Simulation summary

Compound, Space group, Theory, Average unscreened plasma frequency [eV]
SbSc4Te3, I4/mmm, "r2SCAN+D4, from the Fermi surface", 4.04
intermetallic Sc2Nb, C2/m, "r2SCAN, from the Fermi surface", 2.44
AsF6Hg3, P-31m, "r2SCAN+rVV10, from the Fermi surface", 5.86
ruthenium germanide RuGe2, C2/m, "r2SCAN, from the Fermi surface", 1.18
cesium niobium sulfide CsNb2S4, Pnnm, "r2SCAN+rVV10, from the Fermi surface", 2.10
hexagonal BaS3Ti, P63/mmc, "r2SCAN+rVV10, from the Fermi surface", 0.56
Sb3Te2, R-3m, "r2SCAN+rVV10, from the Fermi surface", 6.51
rhodium tin antimonide Rh4SnSb12, Im-3, "r2SCAN, from the Fermi surface", 2.86
magnesium chromium boride MgCr2B6, Immm, "r2SCAN, from the Fermi surface", 3.02
intermetallic LuCu4Al8, I4/mmm, "r2SCAN, from the Fermi surface", 4.49
intermetallic ZrMoAl, Imma, "r2SCAN, from the Fermi surface", 4.23
intermetallic Sr5Rh2, C2/c, "r2SCAN, from the Fermi surface", 2.02